Computed values

Si (space group Fd-3m, #227), helium interstitial at the Lomer edge dislocation, Burgers vector 1/2⟨110⟩, line along ⟨110⟩, glide plane (001), core structure: 5/7 ring, one defect per 15.4 Å of line | r2SCAN (remark: the crystal between the cell's cores is strongly sheared) | shortest interatomic distance to He at the core in charge state 0 2.77 angstrom | Löwdin Q(He), core site, charge state 0 0.03 e | core-centre distance of the minimum-energy site, charge 0 0.3 angstrom | ΔV/V (Voronoi) of its most favorable site in the clean core (q = 0) 5.0 %